With the Bethe-Salpeter equation for an X-ray absorption spectrum (on r²SCAN's bands), we obtain for Cu2CdGeSe2S2 in No. 5 a σ_abs at the first S K-edge XAS peak (BSE) of 0.19 Mb.
Calculations on Sb2S3 in Fd-3m with the Bethe-Salpeter equation for an X-ray absorption spectrum (on r²SCAN's bands) yield a σ_abs at the first S K-edge XAS peak (BSE) of 0.29 Mb.
Calculations on arsenic(V) sulfide in No. 43 (element: S, site: S2) with the Bethe-Salpeter equation for an X-ray absorption spectrum (on r²SCAN's bands) yield a σ_abs at the first S K-edge XAS peak (BSE) of 0.52 Mb.
With the Bethe-Salpeter equation for an X-ray absorption spectrum (on r²SCAN's bands), we obtain for Bi4SnS7 in No. 164 a σ_abs at the first S K-edge XAS peak (BSE) of 0.44 Mb.
With the Bethe-Salpeter equation for an X-ray absorption spectrum (on r²SCAN's bands), we obtain for sulphur in No. 154 a σ_abs at the first S K-edge XAS peak (BSE) of 0.65 Mb.
Calculations on AgZn2InS4 in No. 121 with the Bethe-Salpeter equation for an X-ray absorption spectrum (on r²SCAN's bands) yield a σ_abs at the first S K-edge XAS peak (BSE) of 0.23 Mb.
Calculations on CsSnS3 in No. 2 (element: S, site: S2) with the Bethe-Salpeter equation for an X-ray absorption spectrum (on r²SCAN's bands) (remark: at one of S's 3 sites) yield a σ_abs at the first S K-edge XAS peak (BSE) of 0.27 Mb.
Calculations on KBiCu2S3 in No. 2 with the Bethe-Salpeter equation for an X-ray absorption spectrum (on r²SCAN's bands) (remark: at one of S's 6 sites) yield a σ_abs at the first S K-edge XAS peak (BSE) of 0.21 Mb.
Calculations on 4H-tin(IV) sulfide with the Bethe-Salpeter equation for an X-ray absorption spectrum (on r²SCAN's bands) yield a σ_abs at the first S K-edge XAS peak (BSE) of 0.26 Mb.
With the Bethe-Salpeter equation for an X-ray absorption spectrum (on r²SCAN's bands), we obtain for Cu2MgSiSe2S2 in No. 5 a σ_abs at the first S K-edge XAS peak (BSE) of 0.21 Mb.
With the Bethe-Salpeter equation for an X-ray absorption spectrum (on r²SCAN's bands), we obtain for HgIn4P4S in R3m a σ_abs at the first S K-edge XAS peak (BSE) of 0.32 Mb.
Calculations on Ba5In4Te4S7 in No. 44 with the Bethe-Salpeter equation for an X-ray absorption spectrum (on r²SCAN's bands) (remark: at one of S's 4 sites) yield a σ_abs at the first S K-edge XAS peak (BSE) of 0.17 Mb.
With the Bethe-Salpeter equation for an X-ray absorption spectrum (on r²SCAN's bands), we obtain for chalcopyrite CuGaS2 in I-42d a σ_abs at the first S K-edge XAS peak (BSE) of 0.27 Mb.